DFT results

At the PET-OMat-S (machine-learned potential) level, AlCuSiSe4 [I-4, tetragonal] (under biaxial strain of +1.5% in the (001) plane) shows an E(ε) − E(0) of 1.971 meV/atom and an average in-plane stress (tensile positive) of 0.893 GPa. At the PET-OMat-S (machine-learned potential) level, Sb2Ga2PAs3 [Pm] shows a G_VRH of 12.74 GPa, a Hill-averaged Young's modulus of 30.13 GPa, a Hill-averaged Poisson ratio of 0.183, a vL (polycrystal) of 2.641 km/s, a transverse acoustic velocity vT in polycrystalline form of 1.646 km/s and a θD from the mean sound velocity of 177.4 K. At the rigid-ion Morse (force field) level, monoclinic Li2ZrO3 [C2/c] (-3% biaxial strain in the (001) plane) shows an E(ε) − E(0) of 13.20 meV/atom and an average in-plane stress (tensile positive) of -7.436 GPa. According to PBE, AuNa3Br4 [I4/mmm, tetragonal] has an atomic volume of 27 Å^3/atom.